DFT results

With r²SCAN+U, we obtain for K2Mn2Si3O9 (Pc) a Bader volume averaged over K sites of 20.3 Å^3, a Bader volume averaged over Mn sites of 11.5 Å^3, a Bader volume averaged over Si sites of 2.8 Å^3 and a Bader volume averaged over O sites of 16.9 Å^3.
Calculations on ScGaAl2 (P4/mmm) with DFT (r2SCAN) yield a plasma frequency ω_p of 6.01 eV, an rms band velocity at the Fermi level of 8.81 ×10⁵ m/s, a figure of merit ρ_0λ of 13.1 ×10⁻¹⁶ Ω m², a lowest plasma frequency ω_p of 5.92 eV, a largest principal value of ω_p of 6.19 eV and a resistivity–mean free path product along the best axis of 12.0 ×10⁻¹⁶ Ω m².